{"formula": "Cr₂MnSe₄", "sg": "C2/m", "xc": "r²SCAN", "bulk modulus [GPa]": 62}
{"formula": "Al₃OsTa₂", "sg": "P6₃/mmc", "xc": "r²SCAN", "bulk modulus [GPa]": 204}
{"formula": "PdMgCa", "sg": "Pnma", "xc": "r²SCAN", "bulk modulus [GPa]": 55}
{"formula": "NiZr₁₅Si₁₆", "sg": "Cm", "xc": "r²SCAN", "bulk modulus [GPa]": 139}
{"formula": "AuCs₃Si₄", "sg": "Pmmn", "xc": "r²SCAN", "bulk modulus [GPa]": 20}
{"formula": "rock salt mercury polonide", "xc": "r²SCAN+rVV10", "bulk modulus [GPa]": 54}
{"formula": "GdHBrF", "sg": "R3̄m", "xc": "r²SCAN+rVV10", "bulk modulus [GPa]": 40}
{"formula": "Ti₂CeO₆", "sg": "C2/c", "xc": "r²SCAN", "bulk modulus [GPa]": 148}
{"formula": "Y₃Gd₅O₁₂", "sg": "I2₁2₁2₁", "xc": "r²SCAN", "bulk modulus [GPa]": 144}
{"formula": "ordered In₀.₅Ga₀.₅N", "sg": "Pna2₁", "xc": "r²SCAN", "bulk modulus [GPa]": 166}
{"formula": "CdMgSeS", "sg": "P3m1", "xc": "r²SCAN", "bulk modulus [GPa]": 54}
{"formula": "SnAgSr", "sg": "Pnma", "xc": "r²SCAN", "bulk modulus [GPa]": 49}
{"formula": "Pb₃Gd₅", "sg": "P6₃/mcm", "xc": "r²SCAN+rVV10", "bulk modulus [GPa]": 59}
{"formula": "PdBe₇Ag₁₆Ge₈S₃₂", "sg": "C2", "xc": "r²SCAN", "bulk modulus [GPa]": 68}
{"formula": "La2YNi", "sg": "Pnma", "xc": "r²SCAN", "bulk modulus [GPa]": 31}
{"formula": "USmN₂", "sg": "P4/mmm", "xc": "r²SCAN", "bulk modulus [GPa]": 152}